Within r²SCAN, Ru₂Bi₄O₁₁ in P1̄ is found to have a centroid of the Bi-projected phonon DOS of 100 cm-1, a centroid of the Ru-projected phonon DOS of 254 cm-1 and a centroid of the O-projected phonon DOS of 382 cm-1.

Li₂NaSb in Fm3̄m was studied in r²SCAN, where its centroid of the Na-projected phonon DOS equals 144 cm-1, its centroid of the Li-projected phonon DOS equals 284 cm-1 and its centroid of the Sb-projected phonon DOS equals 93 cm-1.

Within r²SCAN, In₅IrLa in P4/mmm is found to have a centroid of the La-projected phonon DOS of 118 cm-1, a centroid of the Ir-projected phonon DOS of 105 cm-1 and a centroid of the In-projected phonon DOS of 106 cm-1.

alpha-MgSO₄ was studied in r²SCAN, where its centroid of the Mg-projected phonon DOS equals 298 cm-1, its centroid of the S-projected phonon DOS equals 706 cm-1 and its centroid of the O-projected phonon DOS equals 538 cm-1.

NaN3 in C2/m was studied in r²SCAN, where its centroid of the Na-projected phonon DOS equals 178 cm-1 and its centroid of the N-projected phonon DOS equals 629 cm-1.

Within r2SCAN+rVV10, Fe₂Cs₃S₄ in Pnma is found to have a centroid of the Cs-projected phonon DOS of 61 cm-1, a centroid of the Fe-projected phonon DOS of 198 cm-1 and a centroid of the S-projected phonon DOS of 213 cm-1.

Co2TiGe in Fm-3m was studied in r²SCAN, where its centroid of the Co-projected phonon DOS equals 198 cm-1, its centroid of the Ti-projected phonon DOS equals 260 cm-1 and its centroid of the Ge-projected phonon DOS equals 191 cm-1.

Within r²SCAN, RbNbO₅AsCl in P4/nmm is found to have a centroid of the Rb-projected phonon DOS of 64 cm-1, a centroid of the Nb-projected phonon DOS of 243 cm-1, a centroid of the As-projected phonon DOS of 332 cm-1, a centroid of the O-projected phonon DOS of 452 cm-1 and a centroid of the Cl-projected phonon DOS of 145 cm-1.

Within r²SCAN, ZnCuAgF₆ in P3̄1c is found to have a centroid of the Ag-projected phonon DOS of 105 cm-1, a centroid of the Cu-projected phonon DOS of 262 cm-1, a centroid of the Zn-projected phonon DOS of 181 cm-1 and a centroid of the F-projected phonon DOS of 274 cm-1.

PtZnF₆ in P3̄1c was studied in r²SCAN, where its centroid of the Zn-projected phonon DOS equals 186 cm-1, its centroid of the Pt-projected phonon DOS equals 197 cm-1 and its centroid of the F-projected phonon DOS equals 337 cm-1.

Within r²SCAN, AuCuBa₂O₄ in P4/mmm is found to have a ⟨ω_ph⟩ of 227 cm-1, a Debye temperature from the mean lattice vibrational frequency of 436 K, a largest phonon band gap of 23 cm-1, an E_ZPE of 42.3 meV atom⁻¹ and a gravimetric heat capacity at constant volume (298 K) of 0.293 J/(g K).

ThSO₆H₂ in Pnma was studied in r²SCAN, where its centroid of the Th-projected phonon DOS equals 122 cm-1, its centroid of the H-projected phonon DOS equals 1585 cm-1, its centroid of the S-projected phonon DOS equals 693 cm-1 and its centroid of the O-projected phonon DOS equals 463 cm-1.

Within r²SCAN, Y2NCl3 in Pbcn is found to have a centroid of the Y-projected phonon DOS of 165 cm-1, a centroid of the N-projected phonon DOS of 489 cm-1 and a centroid of the Cl-projected phonon DOS of 164 cm-1.

LaO(O2) in Cmcm was studied in r²SCAN, where its centroid of the La-projected phonon DOS equals 135 cm-1 and its centroid of the O-projected phonon DOS equals 378 cm-1.

CrYS₃ in Pnma was studied in r²SCAN, where its centroid of the Y-projected phonon DOS equals 138 cm-1, its centroid of the Cr-projected phonon DOS equals 217 cm-1 and its centroid of the S-projected phonon DOS equals 248 cm-1.

Within r2SCAN+rVV10, C₄H₈Cl₂NpO₃ in C2/c is found to have a centroid of the Np-projected phonon DOS of 132 cm-1, a centroid of the H-projected phonon DOS of 1695 cm-1, a centroid of the C-projected phonon DOS of 801 cm-1, a centroid of the O-projected phonon DOS of 472 cm-1 and a centroid of the Cl-projected phonon DOS of 161 cm-1.